{"compound": "ZrRu2", "space_group": "P63/mmc", "system": "at 4.5 GPa", "method": "r²SCAN", "electronic density of states near the Fermi level (within about 0.4 eV) [states/eV per atom]": 0.948}